First-principles data

- VPd5As (P4/mmm, tetragonal), neutral Pd vacancy (Vac_Pd) (12-fold site), periodic cell with 28 atoms: PBEsol+DMFT maximum PM-phase persistent d-shell moment 2.358 Bohr magnetons, highest instantaneous on-site magnetic moment of the d electrons 2.767 Bohr magnetons
- HfVGe (Fmmm, orthorhombic): PBEsol+DMFT maximum PM-phase persistent d-shell moment 0.225 Bohr magnetons, highest instantaneous on-site magnetic moment of the d electrons 1.859 Bohr magnetons, quasiparticle mass enhancement 1.220
- FePt5 (P4/mmm): PBEsol+DMFT maximum PM-phase persistent d-shell moment 2.597 Bohr magnetons, highest instantaneous on-site magnetic moment of the d electrons 2.819 Bohr magnetons
- Ba2LaRuO6 (R-3), Ge substituting for Ru, 1 in 4: PBEsol+DMFT (remark: not the ground state) maximum PM-phase persistent d-shell moment 2.093 Bohr magnetons, highest instantaneous on-site magnetic moment of the d electrons 2.497 Bohr magnetons
- SrFe2O6 (P-31m, trigonal): PBEsol+DMFT maximum PM-phase persistent d-shell moment 2.810 Bohr magnetons, highest instantaneous on-site magnetic moment of the d electrons 3.081 Bohr magnetons
- BaLa2MnS5 (I4/mcm), Lu substituting for La, 1 in 8: PBEsol+DMFT (remark: not the ground state) maximum PM-phase persistent d-shell moment 4.570 Bohr magnetons, highest instantaneous on-site magnetic moment of the d electrons 4.618 Bohr magnetons
- Fe3Ge (Pm-3m, cubic), Ga atom occupying a Fe lattice site (GaFe), site fraction 1/24: PBEsol+DMFT maximum PM-phase persistent d-shell moment 1.756 Bohr magnetons, highest instantaneous on-site magnetic moment of the d electrons 2.283 Bohr magnetons
- Li6CoO4 (P42/nmc), Cd substituting for Li (site 2 of 2), 1 in 24: PBEsol+DMFT maximum PM-phase persistent d-shell moment 2.854 Bohr magnetons, highest instantaneous on-site magnetic moment of the d electrons 2.881 Bohr magnetons